DFT results

compound, symmetry, case, method, remark, result
clean (100) surface of silicon with buckled dimers in a p(2×2) arrangement, -, "one impact of a neutral 25 eV H atom, incident perpendicular to a 0 K slab, targeted 0.1 Å from the uppermost Si atom, undeflected path passing 0.10 Å from a top Si atom and 1.82 Å from one 1.4 Å below the top, at the instant of peak force on the projectile", r2SCAN+rVV10 on r2SCAN geometries, "not checked against measurements; the pseudopotentials make the closest collision's repulsion too low; one trajectory, not a mean", potential energy (relative to the slab at rest and the projectile far away) 23.75 eV
cubic AlPd, P213, r2SCAN-relaxed structure, LAK, -, ballistic conductance per area (across the (001) plane) 0.417 ×10¹⁵ S/m²; ballistic conductance per area (across the (110) plane) 0.405 ×10¹⁵ S/m²; ballistic conductance per area (across the (111) plane) 0.420 ×10¹⁵ S/m²
prereactive complex in the gas-phase abstraction reaction of Al(CH3)3 with CH3 forming Al(CH2)(CH3)2 and CH4, -, in the doublet electronic state, PBE0-D3(BJ)//ωB97X-D3(BJ), not checked against measurements, enthalpy at 298 K relative to the separated reactants -27.3 kJ/mol
cyclo[CCHCHCHCHCH](ads) + O(ads) → cyclo[CCCHCHCHCH](ads) + OH(ads) on Ru(0001), -, -, optB88-vdW//rev-vdW-DF2, not checked against measurements, reaction energy (each species adsorbed separately) 0.99 eV
a-Si3N4 with an areal density of 4.3 per nm² for NH2 and 4.3 per nm² for NH, -, "reaction [C4H7O2]* + Ru(tmm)(CO)3 → [C4H7O2]Ru(tmm)(CO)2* + CO (Ru(tmm)(CO)3 = tricarbonyl(trimethylenemethane)ruthenium) at a full inhibitor layer of butanoic acid (bound by nPrCOOH + NH2* → C4H7O2* + NH3; 4.3 per nm²), less one molecule per cell,, 1.16 nm² supercell, gas pressure 10 Pa", transition-state theory on optB88-vdW//r2SCAN+rVV10, not checked against measurements; an unconfirmed saddle; its edge-sharing tetrahedra may be unusually reactive; one patch of a glass that a learned potential made; the slab has a lower form; with estimated vibrations, "log10 of the net rate per site in s⁻¹, ignoring competing reactions (150 °C) -16.3; log10 of the net rate per site in s⁻¹, ignoring competing reactions (250 °C) -13.2; log10 of the net rate per site in s⁻¹, ignoring competing reactions (350 °C) -11.1"
Ir(CH2CHCHCH2) adsorbed on Ir(211), -, -, rev-vdW-DF2, this method missed its lab check, "formation energy (against Ir(s), CH4(g) and H2(g)) 1.96 eV"
amorphous InGaZnO4 generated with a cooling rate of 3 K/ps, -, "O atom (bonded to 1 In and 2 Ga; 2.71 Å from the defect) at interstitial H (charge -1; as a hydroxyl; nearest metals Ga at 2.2 Å, In at 2.5 Å, Zn at 2.6 Å, Ga at 2.7 Å and Ga at 2.8 Å)", LAK on r2SCAN geometries, "such values missed their lab check; a learned potential made the glass; it may ionize in a larger cell; metals trap two of the electrons, and in HSE06 such forms are almost never as stable as charge +1; includes a lasting rearrangement of the glass", quadrupole coupling C_Q of ¹⁷O 5.80 MHz
orthorhombic ZrSi2, Cmcm, off-center Ni_Zr, RPBE, not checked against measurements, "formation energy relative to that of Ni's most stable site (extreme Zr-rich limit, where a native defect costs no energy) 3.25 eV; formation energy relative to that of Ni's most stable site (extreme Si-rich limit, where a native defect costs no energy) 0.00 eV; formation energy relative to that of Ni's most stable site (chemical potentials midway between their two extremes) 1.03 eV"
amorphous MoO3 with 4.1 OH/nm² (model of the native oxide on Mo), -, "reaction [C4H9O3P]H* + HfCl4 → [C4H9O3P]HfCl3* + HCl at a full inhibitor layer of butylphosphonic acid (bound by BuPO3H2 + OH* → PC4H10O3* + H2O; 3.4 per nm²), less one molecule per cell,, slab cell with a surface area of 1.46 nm²", optB88-vdW//r2SCAN+rVV10, not checked against measurements; one patch of a glass that a learned potential made; the reference layer relaxed to a lower form, reaction energy (from the separated reactants to the adsorbed products) -1.23 eV
the gas-phase ion-pair formation e⁻ + SF3Br → SF2Br⁺ + F⁻ + e⁻, -, -, r2SCAN-D4//ωB97X-D3(BJ), not checked against measurements, thermochemical threshold energy at 0 K 8.56 eV
gas-phase reaction B(NMe2)(OiPr)2 → B(NMe2)(OiPr) + OiPr, -, -, ωB97M-V//PBE0-D3(BJ), not checked against measurements, bond dissociation enthalpy at 298 K 542.1 kJ/mol; Gibbs energy of reaction at 298 K and 1 bar 479 kJ/mol; Gibbs energy of reaction at 500 K and 1 bar 433 kJ/mol; Gibbs energy of reaction at 700 K and 1 bar 388 kJ/mol
α-cristobalite SiO2(101) with 4.9 single silanols per nm², -, "reaction O-H* + MoOCl4 → O-MoOCl3* + HCl (first ligand exchange), 1.63 nm² cell", ωB97M-V//r2SCAN+rVV10 with a CCSD(T) cluster correction, r2SCAN+rVV10 missed its lab check on barriers, "activation barrier (from the adsorbed state) 0.75 eV; reverse barrier (from the adsorbed products) 0.57 eV; overall barrier (largest rise from any state to a later one, desorption included) 0.79 eV"
"CH3C(CH2)NCCH3(ads) on Al-terminated CuAl2(001), θ phase", -, -, RPBE//rev-vdW-DF2, the same calculation in rev-vdW-DF2 missed its lab check, "formation energy (against CH4(g), NH3(g) and H2(g)) 5.76 eV"
methylated silica glass (SiCOH) with three Si atoms per methyl group (simulation cell Si30C10O55H30), -, "reaction Si-O + H2 → Si-H + H-O of one molecule with one Si-O bond, attack on the Si of an SiO4 unit at one 1.62 Å bond chosen for a low saddle point, leaving O shared by 2 Si with a bridging angle of 122°", rev-vdW-DF2 on r2SCAN+rVV10 geometries, "barely checked against measurements; the glass is a bond-switching model; probably about 0.2 eV too low, to judge by coupled cluster on molecules", transition-state energy (relative to the free gas and the empty glass) 2.08 eV; activation barrier (from the molecule's lowest state beside the bond) 2.19 eV
tetragonal NbAl3, I4/mmm, "antisite mixing between the sublattices, D0_22 phase, LRO parameter η = 0.75, 1 = fully ordered, 0 = fully disordered", r2SCAN on PBEsol geometries, -, density of states at the Fermi level 0.34 states/(eV atom); energy above the perfect crystal 0.177 eV/atom
gas-phase reaction WF6 + SiH4 → WHF5 + SiH3F, -, -, CCSD(T)//PBE0-D3(BJ), not checked against measurements, reaction enthalpy at 298 K 48.0 kJ/mol
Cu(111) with adsorbed CH3C(O)NC, -, -, rev-vdW-DF2, -, shortest bond from adsorbate C to surface Cu 1.96 Å; shortest bond from adsorbate O to surface Cu 2.05 Å; longest C-N bond length within the adsorbate 1.37 Å; C-C bond length within the adsorbate 1.50 Å; longest C-H bond length within the adsorbate 1.10 Å; C-O bond length within the adsorbate 1.26 Å
dissociation of an isolated BCl(PH3) molecule into B(PH3) and Cl⁻ upon capture of a free electron, -, -, r2SCAN-D4//ωB97X-D3(BJ), not checked against measurements; a ground state's spin is unsure; the neutral has a lower form, thermochemical threshold energy at 0 K 1.03 eV
gas-phase reaction HfCp2Me2 + H2O → HfCp2Me(OH) + CH4, -, -, transition-state theory on PBE0-D3(BJ), not checked against measurements; the barrier from the reactants' complex may be much higher, log10 of the rate per molecule in s⁻¹ under 100 Pa of the co-reactant (200 °C) -2.5; log10 of the rate per molecule in s⁻¹ under 100 Pa of the co-reactant (300 °C) -1.8; log10 of the rate per molecule in s⁻¹ under 100 Pa of the co-reactant (400 °C) -1.3
H-atom loss on electron ionization of gaseous AlHI (products: AlI⁺ + H + 2 e⁻), -, -, ωB97M-V//ωB97X-D3(BJ), not checked against measurements, thermochemical threshold energy at 0 K 10.19 eV
amorphous In-Ga-Zn oxide (In:Ga:Zn = 2:1:1), -, "In atom (bonded to 5 O and 1 H; to 6 O without the defect; 2.37 Å from the defect) at an O vacancy holding two H (charge +2; as one H on metal and a hydroxyl; the missing O was bonded to 3 In and 1 Zn; nearest metals Zn at 1.8 Å, In at 2.1 Å, In at 2.4 Å, In at 2.4 Å and Ga at 3.8 Å)", HSE06 on r2SCAN geometries, "such values missed their lab check, which had only other elements; a learned potential made the glass", quadrupole coupling C_Q of ¹¹⁵In 231 MHz
"Hf0.5Zr0.5O2:Ce (Pca2₁, Ce on 6.25% of cation sites)", -, "(111)-oriented film at -3% epitaxial strain, biaxial, one Hf15Zr15Ce2O64 special quasirandom structure, uniform switching in which polar layers become spacers and vice versa", r2SCAN+rVV10, this method missed its lab check; real films switch at far lower fields, intrinsic coercive field from the path's steepest slope (forward) 6.8 MV/cm; intrinsic coercive field from the path's steepest slope (backward) 7.8 MV/cm
amorphous In-Ga-Zn-O (In:Ga:Zn = 3:1:2), -, "Zn atom (neighbours O at 1.92, 1.92 and 2.00 Å; nearest metal Ga at 2.88 Å; 2.09 Å from the defect) at an O vacancy (charge +1; the missing O was bonded to 1 In and 2 Zn; nearest metals In at 2.0 Å, Zn at 2.1 Å, Zn at 2.2 Å, In at 3.3 Å and Ga at 3.5 Å)", HSE06 on r2SCAN geometries, a learned potential made the glass; this form is never the stable one in HSE06, net s spin on the atom (in its PAW sphere) 0.015 electrons; net p spin on the atom (in its PAW sphere) 0.023 electrons; net d spin on the atom (in its PAW sphere) 0.007 electrons
vacant O site near the junction of HfSiO4 with the (001) surface of Si, -, "5.7 Å into the amorphous HfSiO4 from interface 2, the lower (001) face of Si against HfSiO4, at a site bonded to 2 Si, Fermi level at the VBM of Si, against O2 molecules", r²SCAN, one site in one model; not checked against measurements, formation energy (charge +1) 6.04 eV; formation energy (charge 0) 4.96 eV